formula  symmetry  case  functional  remark  result
amorphous indium gallium zinc oxide with an atomic ratio of In:Ga:Zn = 2:1:3  -  O atom (bonded to 3 In and 1 Zn; 3.27 Å from the defect) at interstitial H (charge -1; as a hydroxyl; nearest metals Zn at 2.6 Å, Zn at 2.6 Å, In at 2.6 Å, In at 2.8 Å and In at 2.8 Å)  HSE06 on r2SCAN geometries  such values missed their lab check; a learned potential made the glass; it may ionize in a larger cell; metals trap two of the electrons, and in HSE06 such forms are almost never as stable as charge +1; includes a lasting rearrangement of the glass  ¹⁷O quadrupolar coupling constant C_Q 3.29 MHz
Ga1 N1  -  (B<sub>Ga</sub> + Fe<sub>Ga</sub>) complex, total magnetization (μB): 4 for q = +1, 5 for q = 0  HSE06  may be a broken-symmetry spin state  E(0/+) - E<sub>VBM</sub> 0.25 eV; E<sub>CBM</sub> - E(0/+) 2.96 eV
α-quartz germanium(IV) oxide  -  Ce substituting for Ge  HSE06  -  shortest Ce–O bond length, q = -1 2.20 Å; magnitude of the Ce displacement from its lattice site for defect charge -1 0.37 Å
slab model of the cubic HfO<sub>2</sub> (100) surface (Fm-3m, free-standing, 6 cation layers)  -  2 H<sub>2</sub>O adsorbed on each surface per 25 Å² cell  r2SCAN+rVV10  not checked against measurements; the film left that phase as it relaxed, and what it became depends on the search; sensitive to the arrangement of H  cation sublattice layer spacing L1–L2 (L1 at the face with the higher vacuum level E<sub>vac</sub>) 2.605 Å; cation sublattice layer spacing L2–L3 (L1 at the face with the higher vacuum level E<sub>vac</sub>) 2.612 Å; cation sublattice layer spacing L3–L4 (L1 at the face with the higher vacuum level E<sub>vac</sub>) 2.613 Å; cation sublattice layer spacing L4–L5 (L1 at the face with the higher vacuum level E<sub>vac</sub>) 2.613 Å; cation sublattice layer spacing L5–L6 (L1 at the face with the higher vacuum level E<sub>vac</sub>) 2.628 Å
diamond-cubic Ge  Fd-3m  In on Ge's site next to S on Ge's site, at the measured lattice, charge 0, spin 1/2, about C3v symmetry, nucleus: In with 3 Ge at 2.56 Å and 1 S at 2.65 Å, part of the defect, 4.03 Å from the atom with the most spin  r2SCAN on HSE06 geometries  the cell is far too small for this state; sensitive to the k-mesh; rough, as it's sensitive to the k-mesh; the isotropic part lacks core polarization; in a test radical the isotropic part was over 25% off the all-electron value  Fermi contact hyperfine parameter a of ¹¹⁵In 38.1 MHz; ¹¹⁵In dipolar hyperfine coupling T (A∥ = A<sub>iso</sub> + 2T) 1.17 MHz
reaction Cu(CF2C(O)CHC(CF3)O)(hfac)* → Cu(hfac)* + CF2C(O)CHC(CF3)O* on Al/Cu-terminated η2-CuAl(001) (axes b < c < a)  -  hfac: hexafluoroacetylacetonate  harmonic transition-state theory on rev-vdW-DF2  this method missed its lab check on barriers; the barrier may be too low, as DFT didn't follow the whole path  log10 of the forward rate constant in s⁻¹ at 200 °C 10.8; log10 of the forward rate constant in s⁻¹ at 300 °C 11.1; log10 of the forward rate constant in s⁻¹ at 400 °C 11.4; log₁₀(k_−1/s⁻¹), reverse step, per site with θ = 1 for each reacting adsorbate, T = 300 °C 2.7
Hf on Mo's site beside an adatom of H in free-standing monolayer 2H-MoSe2  -  -  r2SCAN+rVV10  the same atoms are lower as another defect; not checked against measurements  E<sub>bind</sub> (positive means attraction) for neutral pair from neutral constituents 1.28 eV
orthorhombic Si1 Ti1  Pnma, no. 62  I bound to the Ti vacancy  PBEsol on rescaled r2SCAN geometries  not checked against measurements; the lowest interstitial has a host atom off its site, which may take a high barrier to reach; in the undisturbed crystal it would dissolve less, bind to vacancies much more strongly and perhaps move faster; the small cell strains the interstitial, raising its energy  log₁₀(N<sub>vac</sub>/N<sub>host</sub>) for a trapped I fraction of 0.5 at T = 100 °C -72.5; log₁₀(N<sub>vac</sub>/N<sub>host</sub>) for a trapped I fraction of 0.5 at T = 400 °C -40.1; log₁₀(N<sub>vac</sub>/N<sub>host</sub>) for a trapped I fraction of 0.5 at T = 800 °C -25.1
beta-Si<sub>3</sub>N<sub>4</sub>  -  P<sub>Si</sub> center, charge state -3, off-site P (interstitial–vacancy-like), free-carrier scattering neglected, defect concentration 1×10²⁰ cm⁻³, directionally averaged  r2SCAN + T-matrix and Boltzmann transport  this method missed its lab check on dopants that give free carriers; the defect's scattering is probably a little low; may not be converged in the phonon mesh; this method makes the pure crystal's conductivity far too high  κ<sub>L</sub> (300 K, defect IFC perturbation only) 85.7 W/m·K
α-quartz SiO<sub>2</sub>(10-10) with a vicinal silanol density of 7.6 nm⁻²  -  etch step (*O)2SiF2 + H2O(g) → (*O)SiF2(OH) + *OH (H2O breaking the Si-O back bond; once the site has reacted with 1 HF), in-plane cell area of 1.31 nm²  transition-state theory on RPBE//r2SCAN+rVV10  r2SCAN+rVV10 missed its lab check on barriers; a higher saddle may lie on the way  decadic logarithm of the barrier-crossing frequency per vacant site in s⁻¹ from the gas at 1 Torr and 25 °C -15.6; decadic logarithm of the barrier-crossing frequency per vacant site in s⁻¹ from the gas at 1 Torr and 250 °C -8.3; decadic logarithm of the barrier-crossing frequency per vacant site in s⁻¹ from the gas at 1 Torr and 600 °C -4.4; base-10 logarithm of the first-order rate constant in s⁻¹ for reaction of the adsorbed reactant at 25 °C -9.3; base-10 logarithm of the first-order rate constant in s⁻¹ for reaction of the adsorbed reactant at 250 °C -0.3
initially bare MgO(100), then modified (O replaced by 2 F: 8.5 per nm²)  -  recoil ejection of MgF from the surface, kick along the outward normal to the group MgF as a whole with ligands that it shared with its neighbours, which has 3 Mg-F, 1 Mg-O and 1 F-Mg bonds to the surface and whose Mg is outermost, 1.41 nm² cell at 0 K  HSE06 on r2SCAN geometries  not checked against measurements  neutral MgF removal energy at frozen geometry 10.08 eV
CN_ad → C<sub>ad</sub> + N_ad on Al/Ru-terminated RuAl(110)  -  -  r2SCAN+rVV10//rev-vdW-DF2  the same calculation in rev-vdW-DF2 missed its lab check; the surface itself rearranges; the slab's lower magnetic state isn't used  energy barrier for the surface reaction from the adsorbed initial state 1.45 eV